Simulation summary

* bare AlN(10-10), surface N atom (bonded to 3 Al, and to Al of the adsorbate; level with the adsorbate-free surface's top heavy atom) beside intact adsorbed AlMe3, coverage 1.08 per nm²: PBEsol ΔSCF on r2SCAN+rVV10 geometries (remark: its lab check passed, but had no case like this; at best metastable, as a reacted form is lower) core-level N 1s binding energy (from the vacuum level of the adsorbate-free surface, calibrated to one measured line) 401.21 eV, core-level N 1s binding-energy shift (relative to the substrate's own line) -0.14 eV
* non-crystalline InGaZnO4 carrying 6.9 OH per nm² of surface, N atom (bonded to 2 H and N; accepting an H bond from O) of intact adsorbed N2H4, at a coverage of 0.86/nm²: r2SCAN ΔSCF on r2SCAN+rVV10 geometries (remark: its lab check passed, but had no case like this; one small patch, and a learned potential made the glass; the surface is metastable, as it has a lower form) core-level N 1s binding energy (from the vacuum level of the adsorbate-free surface, calibrated to one measured line) 404.84 eV
* bare (0001)-oriented β-Si3N4 surface, surface N atom (bonded to Si, and to W of the adsorbate; 0.1 Å below the adsorbate-free surface's top heavy atom) beside reacted WF6 (split into F4W (on N and Si) and 2 × F (on Si)), at a coverage of 0.67/nm²: HSE06 ΔSCF on r2SCAN+rVV10 geometries (remark: its lab check passed, but had no case like this; the surface is metastable, as it has a lower form; other products may be lower; less sure, as electrons probably drifted into a level that the hole pulls down) core-level N 1s binding energy (from the vacuum level of the adsorbate-free surface, calibrated to one measured line) 404.67 eV, core-level N 1s binding-energy shift (relative to the substrate's own line) 2.01 eV
* bare Ir(111) slab, N atom (bonded to H, C and N) of intact adsorbed benzotriazole, at a coverage of 0.98/nm²: PBEsol ΔSCF on r2SCAN+rVV10 geometries (remark: its lab check passed, but had no case like this) core-level N 1s binding energy (from the Fermi level, calibrated to one measured line) 399.65 eV
* α-cristobalite SiO2(101) with 4.9 single silanols per nm², N atom (in C6H18N3Zr; bonded to 2 C and Zr; one of 3 alike) of the adsorbed product of the step O-H* + Zr(NMe2)4 → O-Zr(NMe2)3* + HNMe2, coverage 0.61 per nm²: HSE06 ΔSCF on r2SCAN+rVV10 geometries (remark: its lab check passed, but had no case like this; the product may have lower forms) core-level N 1s binding energy (from the vacuum level of the adsorbate-free surface, calibrated to one measured line) 403.16 eV
* bare Mo(110), N atom (bonded to H and 2 C, and to Mo of the surface) of intact adsorbed pyrrole, coverage 0.89 per nm²: RPBE ΔSCF on r2SCAN+rVV10 geometries (remark: its lab check passed, but had no case like this) core-level N 1s binding energy (from the Fermi level, calibrated to one measured line) 399.81 eV
* hydroxylated monoclinic HfO2(-111) surface (2.3 terminal OH/nm², 2.3 bridging OH/nm²), N atom (in C6H18N3Zr; bonded to 2 C and Zr) of reacted Zr(NMe2)4 (split into C6H18N3Zr (on Hf and O) and C2H7N (with H from the slab, with no bond to the surface)), at a coverage of 0.76/nm²: HSE06 ΔSCF on r2SCAN+rVV10 geometries (remark: its lab check passed, but had no case like this; other products may be lower) core-level N 1s binding energy (from the vacuum level of the adsorbate-free surface, calibrated to one measured line) 402.67 eV
* bare Ru(0001) slab, N atom (in C4H12N2Ti; bonded to 2 C and Ti) of the adsorbed product of the step Ti(NMe2)3* → Ti(NMe2)2* + NMe2* (earlier: Ti(NMe2)4 dissociates at its bond to NMe2), at a coverage of 0.99/nm²: r2SCAN ΔSCF on r2SCAN+rVV10 geometries (remark: its lab check passed, but had no case like this; the product may have lower forms; the hole is probably overscreened in this small cell) core-level N 1s binding energy (from the Fermi level, calibrated to one measured line) 397.73 eV
* nitrided SiO2 on the polar faces of 4H-SiC, N atom (bonded to 3 Si at 1.77 to 1.82 Å; 1.0 Å into the 4H-SiC from the interface at the C face (000-1) of 4H-SiC) in a stack: r2SCAN ΔSCF on HSE06 geometries (remark: atoms' shifts narrowly missed their lab check; one small model of the interface) core-level N 1s binding energy (from the valence band maximum of 4H-SiC, calibrated to one measured line) 396.66 eV
* F/GaN(0001) at θ = 0.75 F per surface Ga: PBEsol ΔSCF on r2SCAN+rVV10 geometries (remark: its lab check passed, but had no case like this; the slab has an unscreened polarization field) core-level N 1s binding energy (interior line, about 6 Å deep, from the vacuum level, calibrated to one measured line) 404.34 eV
* hydroxyl-covered monoclinic ZrO2(-111) with a bridging OH density of 4.5 × 10¹⁴ cm⁻², N atom (in C12H33HfN4; bonded to H, 2 C and Hf; donating an H bond to O) of reacted Hf(NEtMe)4 (turned into C12H33HfN4 (with H from the slab, on O and Zr)), at a coverage of 0.75/nm²: PBEsol ΔSCF on r2SCAN+rVV10 geometries (remark: its lab check passed, but had no case like this; other products may be lower) core-level N 1s binding energy (from the vacuum level of the adsorbate-free surface, calibrated to one measured line) 403.95 eV
* clean p(2×2)-reconstructed Si0.5Ge0.5(100) surface with asymmetric dimers, N atom (in C4H12NSi; bonded to 2 C and Si, and to Si of the surface) of reacted SiMe2(NMe2)2 (split into C4H12NSi (on Ge and Si) and C2H6N (on Si)), at a coverage of 0.82/nm²: PBEsol ΔSCF on r2SCAN+rVV10 geometries (remark: its lab check passed, but had no case like this; one random arrangement of the alloy; other products may be lower) core-level N 1s binding energy (from the vacuum level of the adsorbate-free surface, calibrated to one measured line) 405.15 eV
* clean Si-Co-Si trilayer-terminated CoSi2(111), N atom (in C6H16NSi; bonded to 2 C and Si, and to Si of the surface) of reacted SiH3(NiPr2) (split into C6H16NSi (on Co and Si) and H (on Co and Si)), at a coverage of 0.91/nm²: PBEsol ΔSCF on r2SCAN+rVV10 geometries (remark: its lab check passed, but had no case like this; other products may be lower) core-level N 1s binding energy (from the Fermi level, calibrated to one measured line) 398.57 eV
* bare NiAl(110), N atom (bonded to H and 2 C, and to Al of the surface) of intact adsorbed HNEtMe, coverage 1.08 per nm²: r2SCAN ΔSCF on r2SCAN+rVV10 geometries (remark: its lab check passed, but had no case like this) core-level N 1s binding energy (from the Fermi level, calibrated to one measured line) 400.18 eV
* amorphous Al2O3 with 7.2 OH per nm², N atom (in a molecule with no bond to the surface; bonded to H and 2 C; donating an H bond to O) of intact adsorbed pyrrole, coverage 0.90 per nm²: HSE06 ΔSCF on r2SCAN+rVV10 geometries (remark: one small patch, and a learned potential made the glass; the surface is metastable, as it has a lower form; a bond of the surface opens) core-level N 1s binding energy (from the vacuum level of the adsorbate-free surface, calibrated to one measured line) 404.84 eV
* gaseous 1,4-di-tert-butyl-1,4-diazabutadiene (tBu-dad), N atom (bonded to 2 C; one of 2 alike), in the isolated-molecule limit: RPBE ΔSCF on r2SCAN+rVV10 geometries core-level N 1s binding energy (from the vacuum level, calibrated to one measured line) 403.76 eV, core-level N 1s binding-energy shift (relative to N bonded to 3 H in gaseous NH3) -1.76 eV